Computed values

## SmPS4 (I41/acd, tetragonal), at 300 K
r²SCAN results
median heat-carrier MFP: 74 nm
median heat-carrier speed: 2.4 km s⁻¹
median relaxation time of heat-carrying phonons: 26 ps

## SrRu3O9 (P21/m), at 600 K
r²SCAN results
median heat-carrier MFP: 13 nm
median heat-carrier speed: 3.2 km s⁻¹
median relaxation time of heat-carrying phonons: 3.3 ps